DFT results

Crystal  Space group  System  Theory  Remark  Result
pseudomorphic Al overlayer on clean TiN(100)  -  1 monolayer  r2SCAN+rVV10  -  WF 3.85 eV; d_min(first layer–N_sub) 2.00 Å; Bader charge per atom in the first layer 0.40 e; magnitude of the Hirshfeld spin moment per top-layer atom 0.00 μB
adsorbate-free Ru(0001)  -  N atom (in CH3N; bonded to C, and to 3 Ru of the surface) of the adsorbed product of the step NMe2* → NMe* + CH3* (earlier: NMe2 is adsorbed alone), coverage 0.99 per nm²  r2SCAN+rVV10  the product may have lower forms  d_N-C 1.46 Å; min. N-Ru bond length (to surface) 2.00 Å; length of the longest bond from nitrogen to surface ruthenium 2.01 Å; height above the topmost non-hydrogen atom of the adsorbate-free surface 1.2 Å
crystalline Au(PF₃)Cl  -  molecular crystal, space group Pnma, 4 formula units per primitive cell  rev-vdW-DF2  -  mass density 4.664 g/cm^3; shortest lattice parameter 4.644 Å; intermediate lattice parameter 5.350 Å; largest lattice constant 18.364 Å; wavenumber of the softest optical mode at Γ 15 cm-1
YSi (yttrium monosilicide)  Cmcm  Y vacancy  r2SCAN + dilute-defect thermodynamics  this method missed its lab check on diffusion in compounds; uses lower magnetic states in which it wasn't relaxed  Arrhenius formation energy at 300 °C at exact stoichiometry 2.08 eV; E_f^eff (300 °C, 0.2 at.% excess Si) 0.71 eV; E_f^eff (300 °C, 0.2 at.% excess Y) 4.16 eV
gas-phase dissociative electron attachment e⁻ + TaEtCl4 → TaEtCl3 + Cl⁻  -  -  r2SCAN-D4//ωB97X-D3(BJ)  not checked against measurements  0 K thermochemical limit for the reaction 0.41 eV
SiO2 on the polar faces of GaN  -  interstitial H (charge -1; 3.7 Å into the amorphous SiO2 from the interface at the N face (000-1) of GaN; nearest its centre are H at 0.0 Å, Ga at 1.5 Å and O at 2.8 Å) in a stack  PBEsol on HSE06 geometries  atoms' shifts narrowly missed their lab check; one small model of the interface  initial-state ΔBE(O 1s) due to the defect (single atom, higher ΔBE of 2 site types 3.1 Å from defect center) -0.20 eV; change in initial-state Si 2p binding energy caused by the defect at one atom 3.2 Å from its centre -0.16 eV; change in initial-state O 1s binding energy caused by the defect at one atom 3.5 Å from its centre -0.16 eV; change in initial-state O 1s binding energy caused by the defect at one atom 3.6 Å from its centre -0.26 eV; change in initial-state Si 2p binding energy caused by the defect at one atom 3.7 Å from its centre -0.57 eV; change in initial-state O 1s binding energy caused by the defect at one atom 3.9 Å from its centre -0.12 eV
aqueous conversion of [Bi(C4H4O6)(H2O)5]⁺ (distorted pentagonal bipyramidal, singlet, ligand bound by 1 alcohol O and 1 carboxyl O, protonated at alcohol O and carboxyl O) to [Bi(C4H4O6)(H2O)2]⁺ (square pyramidal, singlet, ligand bound by 1 alcohol O, 1 alcohol OH and 1 carboxyl O, protonated at carboxyl O and coordinated alcohol O)  -  balanced by liquid water; ligand, in any protonation state: L-tartrate  PBE0-D3(BJ)/SMD//B3LYP-D4 with no outer waters  not checked against measurements  standard free energy change ΔG° at 25 °C 3.6 kJ/mol
wurtzite zinc(II) oxide  -  N interstitial, net spin 0 μB at charge +3 and 1 μB at charge +2  DFT (r2SCAN)  the same atoms are lower as another defect; a lower electronic state was found; one charge is never the lowest (negative U); one charge would lose its carrier to a band; such values missed their lab check  relaxation energy in charge state +3, from the equilibrium geometry of charge state +2 0.99 eV; Huang–Rhys factor for lattice relaxation after the charge-state change +2 → +3, evaluated in charge state +3 39; effective vibrational quantum ħΩ at charge +3 along the generalized coordinate Q between charge states +3 and +2 22 meV; effective vibrational quantum ħΩ at charge +2 along the generalized coordinate Q between charge states +3 and +2 23 meV